First-principles data

Calculations on Mn substituting for Co in IrCo2Ni (P4/mmm) (25% Mn) with r2SCAN yield a mean density of states in a window of roughly ±0.4 eV centred on EF of 0.930 states/eV per atom, a degree of spin polarisation around EF of -16.52 %, a net spin magnetic moment per cell of 11.66 μB and a max. atomic spin moment ms of 3.505 μB.
With r2SCAN-L, we obtain for a neutral chromium vacancy in CrIr3 (P63/mmc) (24-atom simulation cell) a mean density of states in a window of roughly ±0.4 eV centred on EF of 0.838 states/eV per atom, a degree of spin polarisation around EF of 11.35 % and a max. atomic spin moment ms of 1.122 μB.
Calculations on a selenium dopant on a tellurium site (site 4 of 4) in HfSnTe4 (Cmc21) (1 out of 24) with PET-OMAD-S (machine-learned potential) (remark: doubtful: it includes the strain energy of another functional's geometry) yield a substitution energy E_sub of -0.4 eV.
Calculations on TiCo3(0001) surface (R-3m) (d_slab = 6.1 Å) with r2SCAN (remark: doubtful) yield a net magnetization of 0.8 μB per atom.
With vdW-DF-cx, we obtain for aluminum nitride (P42/mnm) a bulk modulus of 179 GPa. Measurements on AlN (wurtzite, P63mc) find a bulk modulus of 220 GPa.
Calculations on MoOI3Cl (Cm) with rev-vdW-DF2 yield an average nearest-neighbor distance for chlorine atoms of 2.335 Å and an average nearest-neighbor distance for iodine atoms of 2.722 Å.
Calculations on the (0001) surface of AmCl3 (P63/m) (6.2 Å film) with HSE06 yield a max. atomic spin moment ms of 6.059 μB.
With r2SCAN+D3(BJ), we obtain for a bromine dopant on a tellurium site in Zr4S2Se5Te (P3m1) (1 out of 4) a unit-cell parameter a of 3.768 Å, a c-axis length of 24.68 Å, a mean dopant-site bond length (CN = 3) of 2.794 Å and a relative change in volume per atom of -0.586 %.